DFT results

Formula & Space group & Case & Theory & Remark & Result \\
\hline
HfVO₄ & #7 & +2% (001) biaxial strain, out-of-plane dimension fixed & GGA-PBEsol & - & net magnetic moment μ 0.17 μB/atom \\
TaMoSe2Te2 & P3m1 & - & rev-vdW-DF2 & - & a-axis length 3.489 Å; lattice constant c 13.51 Å; density ρ 8.045 g/cc; mean nearest-neighbor separation 2.642 Å; d_min(Mo–first shell) 2.569 Å; maximum first-shell Mo–neighbour separation r_max 2.735 Å \\
LiP₂VSe₆ & #5 & - & rev-vdW-DF2 & doubtful: the average over energy may be far from the value at the Fermi level itself, and can even change the other way & near-Fermi-level density of states (DOS, window half-width ≈ 0.2 eV) 0.525 states/eV per atom \\
SnZrN₂ & #46 & - & HSE06@PBE & - & theoretical Eg (direct) 2.230 eV \\
ordered W₀.₅Mo₀.₅O₃ & #11 & - & GGA-PBE & - & atomic volume 14.5 Å³ per atom \\
ScGaO₃ & #12 & - & GGA-PBEsol & - & theoretical band gap 3.26 eV \\
FeNiB₂ & #38 & (001) in-plane biaxial strain of +2.4% & GGA-PBE & - & near-Fermi-level density of states (DOS, window half-width ≈ 0.2 eV) 0.395 states/eV per atom; ⟨vF⟩ 3.392 10⁵ m/s; spin polarization ratio near the Fermi energy 12.04 %; maximum spin magnetic moment on a single atom 1.240 μB; average of the two in-plane principal stresses (tension taken as positive) 10.46 GPa \\
SiGeN₂O & #4 & (100) in-plane biaxial strain of -1% & GGA-PBEsol & - & E_strained − E_unstrained 1.975 meV atom⁻¹; average of the two in-plane principal stresses (tension taken as positive) -2.296 GPa \\
Sc₄GeO₈ & #12 & - & MACE-MPA-0 (machine-learned potential) & - & wavenumber of the lowest-lying optical phonon at the Brillouin zone centre (negative if imaginary) 96.02 cm-1 \\
Sr4HgSnS6 & P-3m1 & - & PET-OMat-S (machine-learned potential) & - & atomic volume 26.5 Å³ per atom \\
ScAl3O6 & R32 & R32 order with 38% unlike pairs & GGA-PBEsol & - & atomic volume 9.3 Å³ per atom \\
YCrO3 & Pnma & spins alternating (110) planes & HSE & - & theoretical band gap 4.38 eV \\